| Formula | System | Method | Remark | Result |
|---|---|---|---|---|
| Ru(0001) (clean surface) | C atom (in C5O5W; bonded to O and W, and to 3 Ru of the surface) of reacted W(CO)6 (split into C5O5W (on Ru) and CO (on Ru)), coverage = 0.99/nm2 | r2SCAN+rVV10 | other products may be lower | bonded C–O distance 1.25 Å; bonded C–W distance 2.28 Å; minimum C–Ru bond distance to the substrate 2.08 Å; max. C-Ru bond length (adsorbate-substrate) 2.29 Å; z coordinate relative to the highest non-hydrogen atom of the slab without adsorbate 1.6 Å |
| alpha-quartz silicon(IV) oxide | Al dopant on a Si site neighboring a C dopant on an O site, q = +1, point group C1 | HSE06 at r2SCAN's lattice | - | bond length r(C–O) in the defect centre 1.277 Å |
| Ir(111) slab with a p(2×2) array of O adatoms in threefold fcc positions (¼ monolayer) | C atom (in C2H3O; bonded to O and C, and to O of the surface) of reacted acetic acid (split into C2H3O (on Ir and O) and OH (on Ir)), coverage = 0.98/nm2 | r2SCAN+rVV10 | other products may be lower | bonded C–O distance 1.27 Å; C-C bond distance 1.49 Å; distance from adsorbate C to the bonded surface O atom 1.27 Å; z coordinate relative to the highest non-hydrogen atom of the slab without adsorbate 1.4 Å |
| amorphous HfO2 with 6.7 OH groups/nm² | C atom (bonded to O and 2 C; one of 2 alike) of intact adsorbed acetylacetone (enol), coverage = 0.84/nm2 | r2SCAN+rVV10 | one small patch, and a learned potential made the glass | bonded C–O distance 1.27 Å; length of the shortest carbon–carbon bond 1.42 Å; longest C–C bond length 1.49 Å; z coordinate relative to the highest non-hydrogen atom of the slab without adsorbate -0.7 Å |